crystal; symmetry; functional; real part of the relative permittivity at 633 nm; ε″(633 nm)
yttrium scandium germanide YScGe; P-62m, #189; r2SCAN; 8.6; 15
Ru-Ir compound RuIr2; P-3m1, #164; r2SCAN; -27; 42